Calculated properties

Calculations on a (101)-oriented PtY<sub>5</sub>Zn<sub>4</sub> surface [P4/mmm] (13.8 Å slab) with DFT (LDA) yield a calculated E<sub>g</sub> of 0.0 eV.
Calculations on ordered K<sub>1.75</sub>Na<sub>0.25</sub>O [Imm2] with MACE-MPA-0 (machine-learned potential) yield an incompressibility of 22 GPa.
Calculations on a (0001)-oriented In<sub>2</sub>Te surface [P-3m1] (22.1 Å slab) with DFT-PBEsol yield a calculated E<sub>g</sub> of 0.0 eV.
With DSH, we obtain for a Ni dopant on a Si site (Ni<sub>Si</sub>) in ZnSiO<sub>3</sub> (zinc metasilicate) [Ibam] (on 1 of 8 sublattice sites) (remark: doubtful) a calculated largest spacing between adjacent energy levels near the Fermi level of 3.569 eV.